We ran PET-MAD-S 1.6 (machine-learned potential) on cubic GaMoTa2 (space group Fm-3m) (on the lattice of Ta2MoHg) and found that its lowest optical-branch frequency at the BZ center (negative for an imaginary mode) is 73.22 cm-1.
When TiNbN2 (space group P-6m2) is calculated with PET-OMAD-S (machine-learned potential), the lowest optical-branch frequency at the BZ center (negative for an imaginary mode) is 199.6 cm-1.
We ran GFN1-xTB (tight binding) on a sheet of MoSe2 (-3% biaxial strain in its plane) and found that its lowest optical-branch frequency at the BZ center (negative for an imaginary mode) is 145.1 cm-1.
We ran GFN1-xTB (tight binding) on trigonal HfTi5CN5 (space group P3m1) and found that its lowest optical-branch frequency at the BZ center (negative for an imaginary mode) is 73.04 cm-1.
When orthorhombic ordered Ge0.5Si0.5O2 (space group Cmmm) is calculated with DFT (PBEsol), the lowest optical-branch frequency at the BZ center (negative for an imaginary mode) is 174.7 cm-1.
When cubic Ga3Li (space group Pm-3m) is calculated with DFT (LDA), the lowest optical-branch frequency at the BZ center (negative for an imaginary mode) is 98.00 cm-1.
We ran DFT (PBE) on trigonal ordered Cd0.5Zn0.5Te (space group P3m1) (-1% biaxial strain in the (0001) plane) and found that its lowest optical-branch frequency at the BZ center (negative for an imaginary mode) is 33.44 cm-1.
When cubic NiCoSi (space group F-43m) is calculated with DFT (PBE), the lowest optical-branch frequency at the BZ center (negative for an imaginary mode) is 227.0 cm-1.
We ran PET-OMAD-S (machine-learned potential) on tetragonal Cu2NBr (space group P-4m2) and found that its lowest optical-branch frequency at the BZ center (negative for an imaginary mode) is 71.68 cm-1.
We ran DFT (PBE) on tetragonal Mn2K2RbF7 (space group I4/mmm) (+1.5% biaxial strain in the (001) plane) (remark: not the ground state) and found that its lowest optical-branch frequency at the BZ center (negative for an imaginary mode) is 55.67 cm-1.
We ran r²SCAN+D3(BJ) on hexagonal GaBNAs (space group P-6m2) (on the lattice of AlBNAs) and found that its lowest optical-branch frequency at the BZ center (negative for an imaginary mode) is 33.61 cm-1.
When orthorhombic PbSnGe2 (space group Pmm2) is calculated with DFT (PBEsol), the lowest optical-branch frequency at the BZ center (negative for an imaginary mode) is 27.25 cm-1.
We ran PET-OMat-S (machine-learned potential) on KRbInNaCl6 (space group F-43m) and found that its lowest optical-branch frequency at the BZ center (negative for an imaginary mode) is -57.38 cm-1.
When alpha-molybdenum ditelluride (-1% biaxial strain in the (0001) plane) is calculated with rev-vdW-DF2, the lowest optical-branch frequency at the BZ center (negative for an imaginary mode) is 24.69 cm-1.
When cubic Ta4GeC3 (space group P-43m) (+1.5% uniaxial strain along [001]) is calculated with DFT (LDA), the lowest optical-branch frequency at the BZ center (negative for an imaginary mode) is 96.01 cm-1.
We ran DFT (r2SCAN) on ScInN2 (space group R-3m) (-3% uniaxial strain along [0001]) and found that its lowest optical-branch frequency at the BZ center (negative for an imaginary mode) is 150.4 cm-1.
We ran AM05 on bromargyrite (silver(I) bromide) (+0.5% biaxial strain in the (111) plane) and found that its lowest optical-branch frequency at the BZ center (negative for an imaginary mode) is 81.17 cm-1.
We ran PET-OMat-S (machine-learned potential) on tetragonal WMoO5 (space group I4mm) and found that its lowest optical-branch frequency at the BZ center (negative for an imaginary mode) is -56.93 cm-1.
When tetragonal Sn2CaSrO6 (space group P4/mmm) is calculated with rigid-ion Morse (force field), the lowest optical-branch frequency at the BZ center (negative for an imaginary mode) is -36.21 cm-1.
When tetragonal PZO (space group P4mm) is calculated with DFT (PBEsol), the lowest optical-branch frequency at the BZ center (negative for an imaginary mode) is -56.97 cm-1.
When trigonal hafnium monocarbide (space group P3m1) is calculated with PET-OMat-S (machine-learned potential), the lowest optical-branch frequency at the BZ center (negative for an imaginary mode) is -162.4 cm-1.
We ran revPBE on a 2D form of ZrSSe and found that its lowest optical-branch frequency at the BZ center (negative for an imaginary mode) is 54.37 cm-1.
We ran DFT (PBEsol) on t-zirconium dioxide (-0.8% uniaxial strain along [100]) and found that its lowest optical-branch frequency at the BZ center (negative for an imaginary mode) is 104.9 cm-1, its average high-frequency dielectric constant is 5.592 and its long-wavelength index of refraction (isotropic average) is 2.365. Experimentally, ZrO2 (tetragonal, P42/nmc) has a refractive index of 2.05 (film, visible region, approximate). Experimentally, unstrained ZrO2 (tetragonal, P42/nmc) has an electronic permittivity of 4.9 (average over directions).
We ran PET-OMAD-S (machine-learned potential) on a 2D form of GeSb2SeTe3 (+4% biaxial strain in its plane) and found that its lowest optical-branch frequency at the BZ center (negative for an imaginary mode) is 35.19 cm-1.